Simulation summary

Compound	System	Functional	Remark	Number of free carriers per dopant in the host's bands
GaN (P63mc) with F on 2.78% of the N sites (1.2×10²¹ cm⁻³)	periodic array of neutral dopants, at the undoped r2SCAN lattice, site symmetry m, no spin-orbit coupling	r²SCAN	not checked against measurements; another form is close in energy, and other methods may prefer it; one dopant per cell can't show mixed charge states	0.00